Crystal; Space group; Method; Computed Eg^dir [eV]; Computed E_gap with SO coupling [eV]; Computed direct band gap with SOC [eV]
ordered Hf₀.₅Zr₀.₅O₂; I4₁md; HSE06; 6.01; 5.93; 6.00